| Crystal | Space group | Functional | Density of electronic states g(E) within roughly 0.4 eV on either side of the Fermi level [states/eV per atom] |
|---|---|---|---|
| tetragonal Ni3AgCu2Sn2 | P-4m2, no. 115 | r2SCAN+rVV10 | 0.490 |